formula & system & method & remark & result \\
\hline
Mo(110) with 0.9 F per nm² on its terrace & etch step *MoO2 + *F → MoO2F(g) (the Mo is an adatom, and takes F from the terrace), 1.12 nm² cell & RPBE//r2SCAN+rVV10 & not checked against measurements; the open-shell product is less sure & ΔE$_{rxn}$ (to separated products) 3.42 eV; energy to desorb the gaseous product 3.18 eV; desorption energy of the gas-phase product from its most stable adsorbed configuration found 3.80 eV \\
methyl-terminated amorphous SiO$_{2}$ with residual OH (2.8 Si-CH$_{3}$ and 1.4 OH per nm²), a model of SiOCH & reaction O-H* + Ru(PhEt)(Et-chd) → O-Ru(PhEt)(Et-chd·H)* (Ru(PhEt)(Et-chd) = (1-ethyl-1,4-cyclohexadiene)(ethylbenzene)ruthenium) at a full inhibitor layer of (dimethylamino)trimethylsilane (bound by SiMe3(NMe2) + H* → SiC3H9* + C2H7N; 0.7 per nm²), 1.45 nm² periodic slab model & HSE06-D3(BJ)//r2SCAN+rVV10 & not checked against measurements; one patch of a glass that a learned potential made; the slab may have a lower form & ΔE$_{rxn}$ (separated reactants → adsorbed products) -0.05 eV \\
amorphous Nb2O5 & reaction Nb-O + H2O → Nb-OH + H-O of one molecule with one Nb-O bond, at one 2.05 Å bond picked as typical, with the attacked Nb bonded to 7 O, and the leaving O to 2 Nb at an angle of 110° to the bond & r2SCAN on r2SCAN+rVV10 geometries & the same calculation in r2SCAN+rVV10 missed its lab check on reaction energies; a learned potential made the glass; other bonds change too; the search is unsure in glasses with a metal; the attacked bond doesn't fully break & reaction energy ΔE referenced to the isolated molecule and the bare glass, negative if favorable -0.09 eV \\
CH$_{2}$C(CH$_{2}$)CHO + O → CH$_{2}$C(CH$_{2}$)CO + OH reaction with all species adsorbed on Ru(0001) & - & optB88-vdW//rev-vdW-DF2 & not checked against measurements & reaction energy with each species adsorbed separately 0.61 eV \\
clean copper (111) surface & reaction PhSH → SPh* + H* (by S-H scission; PhSH = benzenethiol), 0.88 nm² periodic slab model & RPBE//r2SCAN+rVV10 & not checked against measurements & ΔE$_{rxn}$ (separated reactants → adsorbed products) 0.20 eV \\
mono-Br-terminated Si(100)-(2×1) (one Br bonded to each dimer atom) & etch step (*Si)2SiBr2 + HBr(g) → (*Si)SiBr3 + *SiH (HBr breaking the Si-Si back bond; once the site has reacted with 1 Br2), in-plane supercell area: 1.18 nm2 & r2SCAN+rVV10 & not checked against measurements; includes the strain of a crowded layer; one ligand starts as a bridge to another atom; other bonds change too & reaction energy ΔE$_{r}$ from the isolated reactants to the product -1.76 eV \\
dissociation of adsorbed CH$_{2}$N into CH$_{2}$* and N* on Si-terminated C54 TiSi$_{2}$(111) & - & optB88-vdW//rev-vdW-DF2 & not checked against measurements & reaction energy with each species adsorbed separately -0.71 eV \\
decomposition of surface-bound CH$_{3}$C(CH)CH$_{3}$ to surface-bound CH$_{3}$C(C)CH$_{3}$ and hydrogen adatom on Ni(111) & - & rev-vdW-DF2 & not checked against measurements & reaction energy with each species adsorbed separately -0.42 eV \\